| compound | space group | system | theory | result |
|---|---|---|---|---|
| Bi₅LaO₉ | Cm, #8 | - | r2SCAN | La 5d orbital occupancy per atom 1.1; mean energy of the filled lanthanum 5d states measured from the valence band edge -3.21 eV; La 4f orbital occupancy per atom 0.2; mean energy of the filled lanthanum 4f states measured from the valence band edge -2.06 eV; Bi 6s orbital occupancy per atom 1.7; mean energy of the filled bismuth 6s states measured from the valence band edge -8.71 eV |
| Sn₅GaIn₈ | I4̄, #82 | Mössbauer hyperfine parameters of 119Sn | r2SCAN | average isomer shift relative to CaSnO₃ or SnO₂ 2.64 mm/s |